Crystal; Symmetry; Case; Theory; Remark; Result
gaseous In(iPr)2; -; name: diisopropylindium; B2GP-PLYP-D3(BJ)//ωB97X-D3(BJ); not checked against measurements; "vertical ionization energy 6.31 eV; adiabatic ionization energy 5.51 eV; vertical electron affinity 0.88 eV; adiabatic electron affinity 1.35 eV; anion vertical detachment energy 1.56 eV"
non-crystalline Si3N4 with 4.3 surface NH2 and 4.3 surface NH per square nanometer; -; "reaction CH3O3S* + H* → MeSO3H at a full inhibitor layer of methanesulfonic acid (bound by MeSO3H + NH2* → CH3SO3* + NH3; 3.4 per nm²), slab cell with a surface area of 1.16 nm²"; HSE06-D3(BJ)//r2SCAN+rVV10; "r2SCAN+rVV10 missed its lab check on layers' densities and losses; its edge-sharing tetrahedra may be unusually reactive; one patch of a glass that a learned potential made; the slab has a lower form"; "reaction energy (to the adsorbed products) 3.22 eV; reaction energy (to the separated products) 4.44 eV; desorption energy of the gaseous product 1.22 eV"
aqueous equilibrium [TeO(OH)5]⁻ + C6H6O2 ⇌ [TeO(C6H4O2)(OH)3]⁻ + 2 H2O; -; ligand, in any protonation state: catecholate; PBE0-D3(BJ)/SMD//B3LYP-D4 with 12 explicit outer waters; not checked against measurements, and ωB97M-V/SMD's mean absolute error on binding constants is 1.8 log units; log10 of the equilibrium constant at 25 °C 5.0
In-Zn-O in the amorphous phase (In:Zn at. ratio 1:2); -; "Zn atom (bonded to 4 O; 3.70 Å from the defect) at an O vacancy (charge 0; the missing O was bonded to 3 In and 1 Zn; nearest metals In at 1.2 Å, Zn at 2.1 Å, In at 2.3 Å, In at 3.1 Å and In at 3.2 Å)"; DFT-r2SCAN; "not checked against measurements; a learned potential made the glass; the structure isn't a minimum in HSE06; with the core hole its sign may differ"; "initial-state Zn 1s binding-energy shift (relative to its element's mean in the defect-free film) -0.28 eV; initial-state Zn 1s binding-energy shift (relative to the same atom without the defect) -0.10 eV"
B-substituted AlN in the zinc blende structure, with a B cation site fraction of 25%; -; zero external stress, random alloy modelled by one Al36B12N48 SQS; HSE06 on r2SCAN+rVV10 geometries; not checked against measurements; "highest filled level relative to the wurtzite phase's (aligned at the anions) -0.68 eV; lowest empty level relative to the wurtzite phase's (aligned at the anions) -1.10 eV"
Si2Cl6 on the Si-terminated (111) surface of C54-phase TiSi2; -; -; optB88-vdW//rev-vdW-DF2; the same calculation in rev-vdW-DF2 missed its lab check; "adsorption energy (negative if bound) -0.65 eV; formation energy (against HCl(g), SiH4(g) and H2(g)) -5.56 eV"
Ni2B; I4/mcm; -; TASK; not checked against measurements; "ballistic conductance per area (across the (001) plane) 1.10 ×10¹⁵ S/m²; ballistic conductance per area (across the (100) plane) 0.824 ×10¹⁵ S/m²; ballistic conductance per area (across the (110) plane) 0.886 ×10¹⁵ S/m²; ballistic conductance per area (across the (101) plane) 1.04 ×10¹⁵ S/m²; ballistic conductance per area (across the (111) plane) 1.02 ×10¹⁵ S/m²; ballistic conductance per area (mean over all planes) 0.973 ×10¹⁵ S/m²"
amorphous SiO2 with 4.1 OH per nm²; -; "reaction O-H* + Hf(NEtMe)4 → O-Hf(NEtMe)3* + HNEtMe (Hf(NEtMe)4 = tetrakis(ethylmethylamido)hafnium) at a full inhibitor layer of trimethoxy(propyl)silane (bound by Si(nPr)(OMe)3 + H* → SiC5H13O2* + CH4O; 2.8 per nm²), less one molecule per cell,, 1.45 nm² cell"; ωB97M-V//r2SCAN+rVV10; "not checked against measurements; from a constrained structure, not a true saddle; one patch of a glass that a learned potential made; the slab has a lower form"; transition-state energy (relative to the separated reactants) -1.15 eV
cubic In4AsP3; P-43m; H on the P site, alloy with an ordered atomic arrangement; r2SCAN+rVV10 with HSE06 band edges; -; "highest stable charge 2 e; lowest stable charge 0.00 e"
the aqueous cleavage of the Si-N bond of SiH-NH at a corner of the cage Si4(NH)6, whose other corners bear H (a cluster model of silicon nitride) by HF2⁻; -; 3 further explicit waters, etchant at 1 mol/L, associative path; LC-ωPBE-D3(BJ)/SMD//B3LYP-D4; "this method missed its lab check; the change with temperature is unreliable; ωB97M-V's Si-N barriers are far below those from measured etch rates"; log10 of the Eyring rate per bond in s⁻¹ (80 °C, 1 mol/L of etchant) 6.7
cubic zinc monosulfide; -; migration of the Cl_S–V_S pair, path: the lowest for long-range travel, charge +1; DFT-HSE06; not checked against measurements; migration barrier 2.50 eV
one Au atom on free-standing graphene with a single C vacancy under 4% biaxial tensile strain; -; -; HSE06+rVV10 on r2SCAN+rVV10 geometries; "not checked against measurements; leaving the opening costs more"; barrier to pass through the sheet from where it lands 1.14 eV
free-standing (101) slab of tetragonal (P42/nmc) Hf0.5Zr0.5O2 with 2 cation layers; -; orientation given in the axes of a 3.6 × 3.6 × 5.2 Å cell, Hf planes alternating with Zr planes, both faces clean; HSE06 on r2SCAN+rVV10 geometries; "not checked against measurements; the k-mesh can miss a band edge"; "ionisation energy (face with the higher vacuum level) 7.85 eV; ionisation energy (face with the lower vacuum level) 7.81 eV; electron affinity (face with the higher vacuum level) 2.25 eV; electron affinity (face with the lower vacuum level) 2.22 eV; calculated band gap (counting any surface states) 5.6 eV"
clean Ru(0001) surface; -; "reaction AlMe3 → AlMe2* + Me* (AlMe3 = trimethylaluminium) at a full inhibitor layer of butanethiol (bound by BuSH → C4H9S* + ½ H2; 5.7 per nm²), less one molecule per cell,, slab cell with a surface area of 1.57 nm²"; rev-vdW-DF2//r2SCAN+rVV10; not checked against measurements; reaction energy (from the separated reactants to the adsorbed products) -0.90 eV
SnF4(001) surface; -; reaction Sn(py)* + pyridine(g) → Sn(py)2* (py = pyridine) at a top Sn atom (originally bonded to 6 F), A = 1.65 nm² per surface cell; r2SCAN+rVV10; "not checked against measurements; a state may be metastable"; reaction energy of the ligand's uptake -0.81 eV
SiCl adsorbate layer on the Si termination of TiSi(210) (axis convention b < c < a); -; lateral cell area: 0.97 nm²; rev-vdW-DF2; -; "work function (10.3 per nm²) 5.47 eV; mean Bader charge per adsorbate (10.3 per nm²) -0.21 e; work function (12.3 per nm²) 5.38 eV; mean Bader charge per adsorbate (12.3 per nm²) -0.18 e"